{"formula": "bond-breaking step that turns adsorbed AlF2I into adsorbed AlFI plus fluorine adatom on Al/Rh-terminated RhAl(110)", "xc": "harmonic transition-state theory on rev-vdW-DF2", "remark": "this method missed its lab check on barriers", "base-10 logarithm of the reactive sticking coefficient at 300 °C": 0.0}
{"formula": "decomposition of surface-bound RuO3 to surface-bound RuO2 and O on Ru(0001) with 3.9 coadsorbed C atoms per nm²", "case": "supercell area of 1.02 nm²", "xc": "harmonic transition-state theory on optB88-vdW//rev-vdW-DF2", "remark": "the same calculation in rev-vdW-DF2 missed its lab check on clean surfaces' barriers; the search may have missed a lower arrangement of the layer; any barrier to entering the layer is left out", "decadic logarithm of the reactive sticking coefficient at 300 °C in the absence of blocking by the layer": 0.0}
{"formula": "the reaction Ir(EtCp)(chd)* → Ir(chd)* + (EtCp)* on Ir(111) precovered with 1.2 (EtCp) per nm²", "case": "1.61 nm² cell, chd: 1,3-cyclohexadiene", "xc": "harmonic transition-state theory on r2SCAN+rVV10//rev-vdW-DF2", "remark": "the same calculation in rev-vdW-DF2 missed its lab check on clean surfaces' barriers; any barrier to entering the layer is left out; DFT didn't follow the whole path; the saddle is mainly another motion than the bond's breaking; may be too fast, as any rise to the separated fragments isn't counted", "decadic logarithm of the reactive sticking coefficient at 300 °C in the absence of blocking by the layer": -0.1}
{"formula": "decomposition of adsorbed Al(CH3)2Cl to adsorbed Al(CH3)2 and adsorbed Cl on aluminum-terminated θ-CuAl2(001) with 10.9 preadsorbed nitrogen atoms per square nanometer", "case": "supercell area of 1.46 nm²", "xc": "harmonic transition-state theory on RPBE//rev-vdW-DF2", "remark": "the surface itself rearranges; may include a further rebuilding of the surface; any barrier to entering the layer is left out", "decadic logarithm of the reactive sticking coefficient at 300 °C in the absence of blocking by the layer": -1.6}
{"formula": "TiI4* → TiI3* + I* on Si-terminated C54-TiSi2(111) with 17.6 Ti/nm² preadsorbed", "case": "supercell area of 1.36 nm²", "xc": "harmonic transition-state theory on rev-vdW-DF2", "remark": "this method missed its lab check on clean surfaces' barriers; may be too fast, as any rise to the separated fragments isn't counted", "base-10 logarithm of the reactive sticking coefficient at 300 °C": 0.0}
{"formula": "the reaction Mo(CH2CHCH2)Cp(CO)2* → Mo(CH2CHCH)Cp(CO)2* + H* on Mo(110) precovered with 1.7 CH2CHCH2 per nm²", "case": "1.75 nm² cell", "xc": "harmonic transition-state theory on RPBE//rev-vdW-DF2", "remark": "may be too fast, as any rise to the separated fragments isn't counted", "decadic logarithm of the reactive sticking coefficient at 300 °C in the absence of blocking by the layer": 0.0}
{"formula": "reaction Rh(acac)(cod)* → Rh(acac)* + cod* on Rh(111) precovered with 2.5 CH3 per nm²", "case": "1.57 nm² cell, acac: acetylacetonate, cod: 1,5-cyclooctadiene", "xc": "harmonic transition-state theory on RPBE//rev-vdW-DF2", "remark": "the search may have missed a lower arrangement of the layer; DFT didn't follow the whole path; may be too fast, as any rise to the separated fragments isn't counted", "decadic logarithm of the reactive sticking coefficient at 300 °C in the absence of blocking by the layer": -25.2}
{"formula": "surface reaction SiF2I2(a) → SiFI2(a) + F(a) on the Si termination of hexagonal MoSi2(10-11)", "xc": "harmonic transition-state theory on RPBE//rev-vdW-DF2", "base-10 logarithm of the reactive sticking coefficient at 300 °C": -16.4}
{"formula": "reaction Ru(acac)2(CO)2* → Ru(CH3C(O)CC(CH3)O)(acac)(CO)2* + H* on Al-terminated RuAl(100) precovered with 1.9 acac per nm²", "case": "1.61 nm² cell, acac: acetylacetonate", "xc": "harmonic transition-state theory on r2SCAN+rVV10//rev-vdW-DF2", "remark": "the same calculation in rev-vdW-DF2 missed its lab check on clean surfaces' barriers; the barrier may be too high, as the path starts above the reactants' lowest state; any barrier to entering the layer is left out; may be too fast, as any rise to the separated fragments isn't counted", "decadic logarithm of the reactive sticking coefficient at 300 °C in the absence of blocking by the layer": 0.0}
{"formula": "the reaction Si3H8* → SiH3SiHSiH3* + H* on Ru/Si-terminated CsCl-type RuSi(110)", "xc": "harmonic transition-state theory on r2SCAN+rVV10//rev-vdW-DF2", "remark": "the same calculation in rev-vdW-DF2 missed its lab check on barriers; the surface itself rearranges; it probably has a faster way to split", "base-10 logarithm of the reactive sticking coefficient at 300 °C": 0.0}
{"formula": "dissociation of SiBrI3* into SiI3* and Br* on the Si-terminated TiSi(210) surface (lattice parameters b < c < a)", "xc": "harmonic transition-state theory on RPBE//rev-vdW-DF2", "remark": "it probably has a faster way to split; no saddle was found on the path", "base-10 logarithm of the reactive sticking coefficient at 300 °C": 0.0}
{"formula": "the reaction Ni(iPr-amd)2* → Ni(CH3CH(CH2)NC(CH3)NCH(CH3)CH3)(iPr-amd)* + H* on Al/Ni-terminated NiAl(110) precovered with 7.3 CH3 per nm²", "case": "1.64 nm² cell, iPr-amd: N,N'-diisopropylacetamidinate", "xc": "harmonic transition-state theory on RPBE//rev-vdW-DF2", "remark": "may be too fast, as any rise to the separated fragments isn't counted", "decadic logarithm of the reactive sticking coefficient at 300 °C in the absence of blocking by the layer": -36.0}
{"formula": "reaction Co(iPr-amd)2* → Co(iPr-amd)* + iPr-amd* on Al/Co-terminated CoAl(110)", "case": "iPr-amd: N,N'-diisopropylacetamidinate", "xc": "harmonic transition-state theory on rev-vdW-DF2", "remark": "this method missed its lab check on barriers; the saddle has no imaginary mode on a rigid slab; the program warned about an electronic state; DFT didn't follow the whole path", "base-10 logarithm of the reactive sticking coefficient at 300 °C": 0.0}
{"formula": "decomposition of adsorbed Co(CO)3(NO) to adsorbed Co(CO)3 and adsorbed NO on the Co(0001) surface", "xc": "harmonic transition-state theory on r2SCAN+rVV10//rev-vdW-DF2", "remark": "the same calculation in rev-vdW-DF2 missed its lab check on barriers; it probably has a faster way to split", "base-10 logarithm of the reactive sticking coefficient at 300 °C": 0.0}